DFT results

Calculations on Va_{N} in Si2CN4 [Aea2] (8b position, fractional coordinates 0.03, 0.09, 0.06, equilibrated with the material's decomposition products) with r²SCAN with HSE06 band edges (remark: further charges may be stable) yield a formation energy with Fermi level at valence band top (charge +1) of 0.86 eV, a formation energy with Fermi level at valence band top (charge 0) of 3.80 eV and a formation energy with Fermi level at valence band top (charge -1) of 7.74 eV. With r2SCAN meta-GGA, we obtain for a dilute Hf solute in Ti3Cu3O [Fd-3m] (remark: it replaces Ti; with a chemical potential of -0.38 eV for the replaced atom) a heat of solution from its element of -0.22 eV. With r2SCAN meta-GGA, we obtain for the (011) surface of BaO3 [Aea2] (ending in half a plane of O over half a plane of Ba and O) a work function of 4.11 eV. Calculations on Va_{F} in tilasite (CaMgAsO4F) with r²SCAN with HSE06 band edges yield a transition level above valence band (+1/-1) of 4.12 eV and a transition level below conduction band (+1/-1) of 2.20 eV. Calculations on the (10-1) surface of CsVF4 [P2/c] (ending in 3 F over 2 V, from the bulk band edges) with HSE06 hybrid DFT yield an electron affinity of 3.73 eV. Calculations on the (010) surface plane of CuBSeS [Cc] (top layer Se, then Cu) with r2SCAN meta-GGA yield an outer atoms move out from slab middle (Se) of 0.38 Å. Calculations on the (112) surface of CuAu-ordered Ga2SbAs [P-4m2] (ending in Ga2SbAs over Ga2SbAs) with r²SCAN+rVV10 yield a surface energy of 0.71 J/m2. Calculations on N_{O} in cubic double perovskite NbAlSr2O6 with r²SCAN with HSE06 band edges yield an emission width at 300 K (electron capture at charge 0) of 0.70 eV.